DFT results

The reaction Ge-Ge + HF → Ge-F + H-Ge of one molecule with one Ge-Ge bond in amorphous GeSe network (at one 2.59 Å bond picked for a low transition state, with the attacked Ge bonded to 2 Se and 1 Ge, and the leaving Ge to 3 Se and 1 Ge at angles of 107°, 116° and 122° to the bond, with the molecule beside it, before it reacts) was studied in r2SCAN+rVV10 (remark: a learned potential made the glass), where its internuclear distance r(Ge–Ge), attacked atom to leaving atom equals 2.62 Å, its internuclear distance r between the attacked germanium and the fluorine of the attacking molecule equals 2.72 Å, its distance between the F of the molecule and the transferred H equals 0.97 Å and its distance d(Ge–H) between the leaving and transferred atoms equals 4.11 Å.